[PBEsol] β-cristobalite SiO2 (space group I-42d), at 5 GPa: mean electronic relative permittivity = 2.434 [measured: SiO2 (α-quartz, P3121) at ambient pressure: electronic permittivity 2.4]
[PBEsol] Ti2InN MAX phase, -1.5% uniaxial strain along [0001]: density of states within about 0.2 eV of the Fermi level = 0.559 states/eV per atom
[PET-MAD-S 1.6 (machine-learned potential)] Cd1 Se2 Zn1 (space group R3m): lowest optical phonon at the zone centre (negative if imaginary) = 43.46 cm⁻¹
[PBE] As1 O6 Sb1 Tl6 (space group Cm): formation energy = -0.8 eV per atom